{"formula": "CaSc2HfO6", "sg": "R-3", "xc": "r2SCAN meta-GGA", "volumetric mass density [g/cm^3]": 4.810, "mean nearest-neighbour distance [Å]": 2.090, "cell parameter a [Å]": 5.443, "c-axis lattice parameter [Å]": 16.33, "mean distance between the calcium site and the 6 closest atoms [Å]": 2.385}
{"formula": "Ca2Co2BSi", "sg": "Immm", "case": "biaxially strained by -3% in the (100) plane", "xc": "HISS", "remark": "doubtful", "E(ε) − E(0) [meV atom⁻¹]": 17.43}
{"formula": "TaFeIr2", "sg": "I-4m2", "xc": "r2SCAN meta-GGA", "remark": "not the ground state", "cell parameter a [Å]": 3.800, "c-axis lattice parameter [Å]": 8.087, "volumetric mass density [g/cm^3]": 17.67, "mean nearest-neighbour distance [Å]": 2.687}
{"formula": "HfZrSiGeO8", "sg": "I-4m2", "xc": "vdW-DF3-opt2", "bulk modulus B0 [GPa]": 213}